Computed values

With HSE, we obtain for ordered Sr2Sb0.5As0.5 (#63) a cell volume per atom of 36 Å³/atom.

Calculations on YGaF6 (#225) (+2% isotropic strain within the (001) plane) with PET-MAD-S 1.6+D3(BJ) (machine-learned potential) yield a cell volume per atom of 17 Å³/atom.

With GFN1-xTB (tight binding), we obtain for Ga6P2As3Sb (#25) a cell volume per atom of 24 Å³/atom.

Calculations on ordered Mg0.75Zn0.25Se0.5Te0.5 (#5) with r²SCAN yield a cell volume per atom of 29 Å³/atom.

With r²SCAN, we obtain for BaCuGaGe2 (I-4m2) a cell volume per atom of 21 Å³/atom.

With GGA-PBEsol, we obtain for RuAl2 (I4/mmm) a cell volume per atom of 14 Å³/atom.

With r²SCAN, we obtain for YMgLa2 (#225) a cell volume per atom of 33 Å³/atom.

Calculations on RbSnBr3 (R-3c) with r²SCAN yield a cell volume per atom of 38 Å³/atom.